Simulation summary

Q: What does r²SCAN on HSE06 geometries give for the F_{O}–Ga_{Al} complex in α-alumina (charge 0, spin 1/2, about C1 symmetry, nucleus: Al with 6 O at 1.82 to 1.99 Å, 3.62 Å from the atom with the most spin) (remark: this charge is never the stable one; the isotropic part lacks core polarization)?
A: The ²⁷Al isotropic hyperfine coupling constant is 12.3 MHz and the b(²⁷Al) = (A_∥ − A_iso)/2 is 0.76 MHz.

Q: What does DD-PBE0 on HSE06 geometries give for the Be_{Al}–V_{Al} complex in wurtzite aluminum nitride (charge -1, spin 3/2, about Cs symmetry, nucleus: Al with 4 N at 1.87 to 1.91 Å, 3.67 Å from the atom with the most spin, mean of 2 alike) (remark: a state with opposed spins is lower; the ground state is unsure; the isotropic part lacks core polarization)?
A: The ²⁷Al isotropic hyperfine coupling constant is -8.73 MHz and the b(²⁷Al) = (A_∥ − A_iso)/2 is 0.35 MHz.